First-principles data

At the PBE level, the InGa2PAs2 (11-20) surface (P3m1, trigonal) (6.2 Å film) shows a mean NN distance of 2.465 Å, a geometric slab thickness excluding atomic radii of 4.927 Å and a minimum nearest-neighbour distance of 2.368 Å.
At the LDA level, InGa3SeS3 (P3m1, trigonal) shows an electron effective mass m* of 0.14 m₀.
According to PBE, P replacing Te (P_Te) (site 1 of 2) in Cu2CdGeTe4 (C2, monoclinic) (under +0.75% of biaxial strain in the (110) plane, 1 in 20) has an a-axis length of 8.600 Å, a b-axis length of 12.50 Å, a unit-cell edge length c of 6.161 Å, an average distance from the impurity site to the 4 nearest atoms of 2.372 Å and a lattice volume change on a per-atom basis of -1.161 %.
According to PBE, the (010) surface plane of NbV intermetallic (Cmmm, orthorhombic) (9.3 Å film) has a work function Φ of 4.53 eV.
According to PBE, WGeSi (Cmcm) has a density of states within about 0.2 eV of the Fermi energy of 0.169 states/eV per atom.
According to PBEsol, the (11-20) surface plane of CoPd intermetallic (R-3m, rhombohedral) (7.9 Å film) has a mean NN distance of 2.477 Å, a geometric slab thickness excluding atomic radii of 6.735 Å and a minimum nearest-neighbour distance of 2.356 Å.
According to PBE+D3, the (110) surface plane of LaO (lanthanum monoxide) (Fm-3m, cubic) (9.0 Å film) has a density of states within about 0.2 eV of the Fermi energy of 0.611 states/eV per atom.
According to PBEsol, the CoNiGeSi (010) surface (Pmc2_1, orthorhombic) (11.6 Å film) has a γ_surf of 2.25 J/m^2.
At the PBEsol level, P replacing Si (P_Si) (site 1 of 8) in ordered Ge0.2Si0.8 (Cm, monoclinic) (1 in 24) (remark: doubtful: it includes the strain energy of another functional's geometry) shows a substitution energy of 0.29 eV.
At the TPSS level, ZrSnH3 (Cmcm) shows a density of states within about 0.4 eV of the Fermi energy of 0.196 states/eV per atom.
At the r²SCAN level, a neutral O self-interstitial (O_i) in Ga3PO7 (R3m, rhombohedral) (33-atom cell) shows a maximum host-atom displacement Δr_max of 0.659 Å.
At the RPBE level, the cerium palladium silicide CePd2Si2 (I4/mmm, tetragonal) (under -1.6% of biaxial strain in the (001) plane) shows a density of states within about 0.4 eV of the Fermi energy of 1.571 states/eV per atom.
At the PBE level, ordered GaP0.6As0.4 (I-4m2, tetragonal) shows an a-axis length of 3.961 Å, a unit-cell edge length c of 27.96 Å, a theoretical density of 4.477 g/cm^3, a mean NN distance of 2.412 Å and a minimum nearest-neighbour distance of 2.399 Å.
According to PBEsol, a (001) film of AuGa (about 13 Å thick, with Al for the outermost Ga) has a computed band gap of 0.00 eV.
According to LDA, BeGeAs2 (R3m, rhombohedral) has a density of states within about 0.4 eV of the Fermi energy of 0.074 states/eV per atom.
At the LDA level, ordered Sc0.5In0.5N (C2/m, monoclinic) shows an a-axis length of 10.62 Å, a b-axis length of 3.211 Å, a unit-cell edge length c of 5.525 Å, a theoretical density of 6.708 g/cm^3, a mean NN distance of 2.236 Å and an angle between the a and c axes of the conventional cell of 99.17 deg.